DFT results

| formula | space group | system | theory | result |
|---|---|---|---|---|
| ordered Ge2.5Si0.5N4 | I-4 | +1% biaxial strain in the (001) plane | DFT-r2SCAN | lattice parameter a 6.833 angstrom; length of lattice vector c 6.635 angstrom; density 5.395 g/cm3; mean nearest-neighbour distance 1.808 angstrom; smallest first-neighbour distance of nitrogen 1.756 angstrom; d_max from N to its first coordination shell 1.869 angstrom |
| ordered Ge0.3Si0.7 | R3m | - | DFT-PBEsol | lattice parameter a 3.897 angstrom; length of lattice vector c 47.69 angstrom; density 3.292 g/cm3; mean nearest-neighbour distance 2.374 angstrom; smallest first-neighbour distance of silicon 2.350 angstrom; d_max from Si to its first coordination shell 2.411 angstrom |
| ZnTlGaO4 | R3m | - | DFT-PBEsol | lattice parameter a 3.385 angstrom; length of lattice vector c 25.98 angstrom; density 7.799 g/cm3; mean nearest-neighbour distance 1.999 angstrom; smallest first-neighbour distance of gallium 1.934 angstrom; d_max from Ga to its first coordination shell 1.961 angstrom |
| SnMoO4 | Cmmm | - | DFT-PBE | lattice parameter a 6.737 angstrom; length of lattice vector b 6.756 angstrom; length of lattice vector c 3.223 angstrom; density 6.309 g/cm3; mean nearest-neighbour distance 2.048 angstrom; smallest first-neighbour distance of tin 2.098 angstrom |
| PbSi3C2Ge2 | Pm | - | DFT-PBE | lattice parameter a 6.246 angstrom; length of lattice vector b 3.211 angstrom; length of lattice vector c 14.22 angstrom; density 5.461 g/cm3; mean nearest-neighbour distance 2.134 angstrom; conventional unit-cell parameter β 100.9 ° |
| Mo3ReS8 | P-6m2 | +1% biaxial strain in the (0001) plane | PBE+D3(BJ) | lattice parameter a 3.177 angstrom; length of lattice vector c 23.87 angstrom; density 5.814 g/cm3; mean nearest-neighbour distance 2.402 angstrom; smallest first-neighbour distance of sulfur 2.390 angstrom; d_max from S to its first coordination shell 2.407 angstrom |
| CaSc2Si2O8 | P-3c1 | - | DFT-PBE | lattice parameter a 5.370 angstrom; length of lattice vector c 15.47 angstrom; density 2.701 g/cm3; mean nearest-neighbour distance 1.746 angstrom; smallest first-neighbour distance of calcium 2.436 angstrom; d_max from Ca to its first coordination shell 2.436 angstrom |
| ordered Ba0.5Sr0.25Ca0.25TiO3 | I4/mmm | +2% biaxial strain in the (110) plane | DFT (LDA) | lattice parameter a 5.511 angstrom; length of lattice vector c 15.82 angstrom; density 5.434 g/cm3; mean nearest-neighbour distance 2.100 angstrom; smallest first-neighbour distance of titanium 1.917 angstrom; d_max from Ti to its first coordination shell 2.032 angstrom |
| MnCo2NiAl4 | Cmmm | - | DFT-PBEsol | lattice parameter a 5.663 angstrom; length of lattice vector b 11.44 angstrom; length of lattice vector c 5.775 angstrom; density 6.029 g/cm3; mean nearest-neighbour distance 2.467 angstrom |
| SnSiO4 | C2 | -1.5% biaxial strain in the (100) plane | DFT-PBE | lattice parameter a 9.212 angstrom; length of lattice vector b 5.192 angstrom; length of lattice vector c 9.040 angstrom; density 3.241 g/cm3; mean nearest-neighbour distance 1.767 angstrom; smallest first-neighbour distance of oxygen 1.627 angstrom |
| PdPt3Si4 | Amm2 | +2% uniaxial strain along [010] | DFT-PBEsol | lattice parameter a 3.365 angstrom; length of lattice vector b 6.895 angstrom; length of lattice vector c 9.875 angstrom; density 11.65 g/cm3; mean nearest-neighbour distance 2.428 angstrom; smallest first-neighbour distance of palladium 2.433 angstrom |
| GaB4N3P2 | R3m | - | DFT-PBEsol | lattice parameter a 2.961 angstrom; length of lattice vector c 36.72 angstrom; density 3.875 g/cm3; mean nearest-neighbour distance 1.669 angstrom; smallest first-neighbour distance of gallium 1.879 angstrom; d_max from Ga to its first coordination shell 1.879 angstrom |